Calculations on tetragonal MnZn₂CaF₈ in I4̄ with r²SCAN+U and HSE06 yield a clamped-ion dielectric permittivity ε(∞) of 2.28, an ionic contribution to the dielectric constant of 16.4, a refraction index of 1.51, a Δn of 0.010, a reflectivity below the band gap of 0.041 and an optical polarizability of 10.3 Å³ per formula unit.

With r²SCAN, we obtain for trigonal Sc₂Se₃ in P3̄1c a clamped-ion dielectric permittivity ε(∞) of 8.32, an ionic contribution to the dielectric constant of 12.2, a refraction index of 2.88, a Δn of 0.106, a reflectivity below the band gap of 0.235 and an optical polarizability of 20.9 Å³ per formula unit.

Calculations on monoclinic In₂MnSe₂S₂ in C2 with HSE06 yield a clamped-ion dielectric permittivity ε(∞) of 5.75, a refraction index of 2.40, a Δn of 0.038, a reflectivity below the band gap of 0.169 and an optical polarizability of 26.7 Å³ per formula unit.

Calculations on antiperovskite Mg₃AsN with r²SCAN yield a clamped-ion dielectric permittivity ε(∞) of 8.59, an ionic contribution to the dielectric constant of 21.9, a refraction index of 2.93, a Δn of 0.000, a reflectivity below the band gap of 0.241 and an optical polarizability of 12.7 Å³ per formula unit.

Calculations on orthorhombic UB₄H₁₆ in Cmcm with r²SCAN+rVV10 and HSE06 (remark: has imaginary modes) yield a clamped-ion dielectric permittivity ε(∞) of 3.21, a refraction index of 1.79, a Δn of 0.041, a reflectivity below the band gap of 0.080, an optical polarizability of 18.0 Å³ per formula unit and a highest infrared-active longitudinal optical mode frequency of 2644 cm-1.

With r²SCAN+U and HSE06, we obtain for pyroxene CoSrGe₂O₆ a clamped-ion dielectric permittivity ε(∞) of 3.34, an ionic contribution to the dielectric constant of 6.20, a refraction index of 1.83, a Δn of 0.038, a reflectivity below the band gap of 0.086 and an optical polarizability of 13.2 Å³ per formula unit.

Calculations on CuMgPtO4 in Imma with HSE06 yield a clamped-ion dielectric permittivity ε(∞) of 4.90, a refraction index of 2.21, a Δn of 0.410, a reflectivity below the band gap of 0.143 and an optical polarizability of 10.4 Å³ per formula unit.

With HSE06, we obtain for monoclinic RuLa₂Ba₄SbO₁₂ in C2/m a clamped-ion dielectric permittivity ε(∞) of 4.37, a refraction index of 2.09, a Δn of 0.021, a reflectivity below the band gap of 0.124 and an optical polarizability of 40.2 Å³ per formula unit.